Simulation summary

| crystal | case | method | remark | result |
|---|---|---|---|---|
| amorphous SiO2 with 4.1 OH/nm² | reaction O-[C3H9Si]* + TaCl5 → O-TaCl4* + [C3H9Si]Cl at a full inhibitor layer of (dimethylamino)trimethylsilane (bound by SiMe3(NMe2) + H* → SiC3H9* + C2H7N; 2.8 per nm²), 1.45 nm² cell, gas at 10 Pa | transition-state theory on ωB97M-V//r2SCAN+rVV10 | not checked against measurements; an unconfirmed saddle; one patch of a glass that a learned potential made; the slab has a lower form; with estimated vibrations | Ea(from adsorbed state, 400 °C) in the Arrhenius rate law 1.38 eV; log10 of the forward rate constant from the adsorbed state (s⁻¹) at 400 °C 4.1; log10(k_rev/s⁻¹) at 400 °C 4.3; log10 of the reaction probability per impingement at T = 400 °C -9.1 |
| clean Ru(0001) surface | reaction PhSH → SPh* + H* (by S-H scission; PhSH = benzenethiol), 1.01 nm² cell, gas at 10 Pa | transition-state theory on rev-vdW-DF2//r2SCAN+rVV10 | this method missed its lab check on sticking probabilities; the saddle may be that of another motion | Ea(from adsorbed state, 250 °C) in the Arrhenius rate law 0.19 eV; log10 of the forward rate constant from the adsorbed state (s⁻¹) at 250 °C 10.7; log10(k_rev/s⁻¹) at 250 °C -2.1; log10 of the reaction probability per impingement at T = 250 °C 0.0 |
| a-Si3N4 slab terminated by NH2 (4.3 nm⁻²) and NH (4.3 nm⁻²) | reaction N-H* + Ru(tmm)(CO)3 → N-Ru(CO)3(tmm·H)* (Ru(tmm)(CO)3 = tricarbonyl(trimethylenemethane)ruthenium) at a full inhibitor layer of CF3COOH (bound by CF3COOH + NH2* → C2O2F3* + NH3; 3.4 per nm²), less one molecule per cell,, 1.16 nm² cell, gas at 10 Pa | transition-state theory on ωB97M-V//r2SCAN+rVV10 | not checked against measurements; from a constrained structure, not a true saddle; its edge-sharing tetrahedra may be unusually reactive; one patch of a glass that a learned potential made; the slab has a lower form; the true top may be higher; with estimated vibrations | Ea(from adsorbed state, 250 °C) in the Arrhenius rate law 1.21 eV; log10 of the forward rate constant from the adsorbed state (s⁻¹) at 250 °C 1.6; log10(k_rev/s⁻¹) at 250 °C 6.8; log10 of the forward rate per site in s⁻¹ at 250 °C, ignoring the reverse reaction -5.4 |